An aluminum self-interstitial in alpha-Al₂O₃ (net spin 0 μB at charge +1 and 1 μB at charge 0, in a metastable form at charge +1) was studied in DD-r²SCAN, where its transition level above valence band (+1/0) equals 8.12 eV and its transition level below conduction band (+1/0) equals 2.02 eV.
A defect pair of gallium incorporated on the zirconium sublattice and gallium incorporated on the zirconium sublattice in baddeleyite (ZrO₂) (in its lowest form at each charge) was studied in HSE06 (remark: its two charges lie on unlike sites or axes; not checked against measurements), where its transition level above valence band (0/-2) equals 1.59 eV, its pressure coefficient of the transition level's height above the valence band (0/-2) equals -3 meV/GPa and its pressure coefficient of the transition level's depth below the conduction band (0/-2) equals -1 meV/GPa.
Within HSE06 + a hydrogenic model with r²SCAN's band mass, phosphorus incorporated on the tellurium sublattice in BiSbTe₃ (P2/m) (an ordered alloy, on the 2n site with 1 Sb + 2 Bi neighbours at a mean 3.04 Å) (remark: an unsure finite-size correction; spin-orbit coupling matters here, and is left out; this method missed its lab check) is found to have a transition level above valence band (0/-1) of 0.00 eV and a transition level below conduction band (0/-1) of 0.63 eV.
Niobium incorporated on the cadmium sublattice in zinc blende CdTe (F4̄3m) was studied in DD-RSH-CAM (remark: spin-orbit coupling matters here, and is left out; less sure for a partly filled d or f shell; a charge may not be stable), where its transition level above valence band (+2/+1) equals 0.09 eV and its transition level below conduction band (+2/+1) equals 1.87 eV.
Within G0W0 from r²SCAN + r²SCAN relaxation energies, Au on Al's site in Al7BN8 (Cm) (an ordered alloy, on the 4b site with 4 N neighbours at a mean 1.90 Å) (remark: spin-orbit coupling matters here, and is left out; less sure for a partly filled d or f shell; the host's gap may be too narrow; not converged with the cell's size; not checked against measurements) is found to have a transition level above valence band (+2/+1) of 0.56 eV and a transition level above valence band (+1/0) of 1.79 eV.
Within r²SCAN with HSE06 band edges, ruthenium in an interstitial position in GaAl₃P₄ (P4̄3m) (an ordered alloy) (remark: a lower state may be missing; less sure for a partly filled d or f shell; a charge may not be stable) is found to have a transition level above valence band (0/-2) of 2.06 eV and a transition level below conduction band (0/-2) of 0.25 eV.
A defect pair of fluorine incorporated on the oxygen sublattice and an oxygen-site vacancy in α-quartz SiO₂ (net spin 1 μB at charge 0 and 0 μB at charge -1, in a metastable form at charge 0) was studied in HISS (remark: it has rearranged away from the named sites; this method missed its lab check), where its transition level above valence band (0/-1) equals 5.09 eV and its transition level below conduction band (0/-1) equals 3.88 eV.
Within r²SCAN with HSE06 band edges, beryllium incorporated on the tungsten sublattice in WO₃ (P2₁/c) (remark: the carriers may be the host's own; a charge may not be stable; the host's gap is unsure; the carriers probably lie mostly on the host's atoms) is found to have a transition level above valence band (+2/+1) of 0.41 eV and a transition level below conduction band (+2/+1) of 2.70 eV.
Within DD-RSH-CAM, Mg on Si's site in Si2CN4 (Aea2) is found to have a transition level above valence band (+4/+1) of 1.25 eV, a transition level below conduction band (+4/+1) of 6.21 eV, a transition level above valence band (+1/0) of 1.32 eV, a transition level below conduction band (+1/0) of 6.14 eV, a transition level above valence band (0/-1) of 1.84 eV and a transition level below conduction band (0/-1) of 5.61 eV.
Indium incorporated on the hafnium sublattice in HfO₂ (Pca2₁) (net spin 1 μB at charge -2 and 0 μB at charge -3) was studied in DD-r²SCAN (remark: one charge is never the lowest (negative U); the same atoms are lower as another defect), where its transition level above valence band (-2/-3) equals 5.73 eV and its transition level below conduction band (-2/-3) equals 1.14 eV.
Within G0W0 from r²SCAN + r²SCAN relaxation energies, copper incorporated on the cerium sublattice in ceria (CeO₂) (Fm3̄m) (remark: less sure for a partly filled d or f shell; r2SCAN misplaces the host's 4f levels; a lower state may be missing; the host's gap may be too narrow; a doubtful quasiparticle; not converged with the cell's size; not checked against measurements) is found to have a transition level above valence band (-2/-3) of 3.14 eV.
Within r²SCAN+rVV10, Nb_ad on free-standing ML 2H-WS₂ (remark: such values missed their lab check) is found to have a transition level above valence band (+2/+1) of -0.22 eV, a transition level below conduction band (+2/+1) of 2.19 eV and a transition level relative to the vacuum level (+2/+1) of -6.17 eV.
Within r²SCAN with HSE06 band edges, tungsten incorporated on the beryllium sublattice in bromellite (BeO) (remark: spin-orbit coupling matters here, and is left out; less sure for a partly filled d or f shell; the host's gap may be too narrow) is found to have a transition level above valence band (+1/0) of 5.78 eV, a transition level below conduction band (+1/0) of 3.79 eV, a transition level above valence band (0/-1) of 7.14 eV, a transition level below conduction band (0/-1) of 2.42 eV, a transition level above valence band (-1/-2) of 7.87 eV and a transition level below conduction band (-1/-2) of 1.70 eV.
Within r2SCAN, a defect pair of titanium incorporated on the hafnium sublattice and an oxygen-site vacancy in hafnon (HfSiO₄) (in its lowest form at each charge) (remark: not checked against measurements) is found to have a transition level above valence band (+1/0) of 2.41 eV, a pressure coefficient of the transition level's height above the valence band (+1/0) of -54 meV/GPa and a pressure coefficient of the transition level's depth below the conduction band (+1/0) of 79 meV/GPa.
Silver incorporated on the aluminum sublattice in ScAl₇N₈ (Cm) (an ordered alloy, on the 2a site with 4 N neighbours at a mean 1.91 Å) was studied in HSE06 (remark: less sure for a partly filled d or f shell; the carriers may be the host's own; a charge may not be stable; the host's gap may be too narrow), where its transition level above valence band (+3/+1) equals 0.31 eV and its transition level below conduction band (+3/+1) equals 5.03 eV.
Within r2SCAN, Pd on C's site in C (Fd-3m) (net spin 3 μB at charge -1 and 2 μB at charge -2) (remark: one charge would lose its carrier to a band; this method missed its lab check) is found to have a transition level above valence band (-1/-2) of 4.60 eV and a transition level below conduction band (-1/-2) of -0.25 eV.